First-principles data

monoclinic LiCuP2N4 [Pc, #7] by r2SCAN → cell volume per atom 9.5 Å³/atom
trigonal PdHf8Ge4Te8 [P3m1, #156] by r2SCAN → incompressibility 49 GPa
rhombohedral Ga8Si48Te7 [R3m, #160] by r2SCAN+D4 → cell volume per atom 22.4 Å³/atom
tetragonal K2Zn13Se14 [P-4m2, #115] by r2SCAN+rVV10 → cell volume per atom 23.1 Å³/atom
rhombohedral ScMo2N3 [R32, #155], interstitial H (H_{i}) by r2SCAN → interstitial hydrogen binding energy -1.17 eV, partial atomic volume of a single added H atom 2.8 Å^3, change in the cell's net magnetic moment due to a single hydrogen interstitial 0.00 μB
monoclinic Co3RuPd2 [P21/m, #11] by PBEsol, quasi-harmonic to first order → orientationally averaged linear TEC α at T = 300 K (GGA-PBEsol) 10.5 ppm/K, PBEsol mean coefficient of linear thermal expansion (CLTE) between 300 and 1000 K 11.0 ppm/K, Grüneisen γ (PBEsol, 300 K) 2.16, thermal pressure coefficient αK_T at 300 K (PBEsol) 6.98 MPa/K
monoclinic CeSc8Ge2S8 [P2/m, #10] by r2SCAN → formation energy per atom -1.93 eV atom⁻¹
Zr3MoN4 [Pm-3m], (310) surface by r2SCAN → surface energy γ 1.83 J/m^2
LiY3Zn4 [Im-3m] by r2SCAN → crystallographic density D_x 5.16 g cm⁻³, E_hull (compound itself excluded from the hull) 53 meV atom⁻¹, cohesive energy 2.79 eV atom⁻¹, D(E_F) 0.44 per eV per atom
Nb3S5 [P42/n] by r2SCAN → total magnetic moment per atom 0.00 μB per atom
In4GaAs5 [C2] by HSE06 → total magnetic moment per atom 0.00 μB per atom
Ta2AlB2 [Pmmn] by r2SCAN → formation energy per atom -0.69 eV atom⁻¹
trigonal Hf2N2Te [P-3m1, #164] by PBEsol → modulus of elasticity in shear 77 GPa, Young modulus 197 GPa
CoNi2 [P63/mmc], (0001) surface, slab: large by RPBE → ΔE_O (RPBE) 0.51 eV
GeSi17C18 [Pm], (010) surface, against: Si by HSE06, as a correction to r2SCAN+rVV10 → HSE06 depth of the valence band maximum below the vacuum level 6.25 eV, electron affinity (EA) from the HSE06 hybrid functional 3.21 eV
trigonal ScTe2 [P-3m1, #164] by vdW-DF-cx → energy per unit area required to peel a layer from the bulk 27.4 meV Å⁻²
ScCuSb [P63mc], (10-11) surface by PBEsol → surface energy γ 1.28 J/m^2
hexagonal WRh3 [P63/mmc, #194] by r2SCAN → modulus of elasticity in shear 148 GPa, Young modulus 383 GPa
Cd4(BH4)I7 [P3m1], (10-11) surface by r2SCAN+rVV10 → surface energy γ 0.18 J/m^2
triclinic AgPdF6 [P-1, #2] by r2SCAN → modulus of elasticity in shear 15 GPa, Young modulus 40 GPa
InAlP2 [I-42d] by r2SCAN → cell volume per atom 22.9 Å³/atom
cubic ThCo [Pm-3m, #221] by r2SCAN → formation energy per atom -0.03 eV atom⁻¹
orthorhombic KLiBa2Th4CO3F12 [Cmmm, #65] by r2SCAN+rVV10 → cell volume per atom 14.9 Å³/atom
trigonal CdAs2O6 [P-31m, #162], neutral missing O atom (V_{O}) by r2SCAN with the RPA's correction → formation energy of a neutral O vacancy including the random phase approximation correction 4.28 eV
monoclinic K3NaZn12O14 [Pm, #6], Li dopant on a Zn site (Li_{Zn}) by the study of a defect (r2SCAN+rVV10, against HSE06's band edges, with one trapped carrier's self-interaction removed) → dopant defect formation energy with E_F at the centre of the gap -0.07 eV
Nb2InC MAX phase (0001) surface by r2SCAN (remark: on the Nb side of (0001), next to Nb) → adsorption energy ΔE_ads of H2O dissociated into neighboring fragments, calculated with r2SCAN -2.70 eV
Cu6Zn7Al4Se16 [I-43m] by r2SCAN → incompressibility 69 GPa
rhombohedral Eu3Pt2 [R-3, #148] by r2SCAN → maximum local magnetic moment 6.82 μB, magnetization 1.85 T, magnitude of the spin polarisation P at the Fermi energy 44 %, energy of the lowest non-ferromagnetic order relative to the ferromagnetic state 13 meV per magnetic atom
tetragonal K2Zr3N4Te [P4/nmm, #129] by r2SCAN → cell volume per atom 19.9 Å³/atom
monoclinic Y3O3(O2)2 [Cm, #8] by HSE06 → calculated energy gap 1.61 eV
tetragonal Cu11Mg4Sn4SbPo4Te16 [I-42m, #121] by r2SCAN+rVV10 → total magnetic moment per atom 0.00 μB per atom
rhombohedral Cu3CdPd12S7 [R3m, #160] by r2SCAN → cell volume per atom 15.7 Å³/atom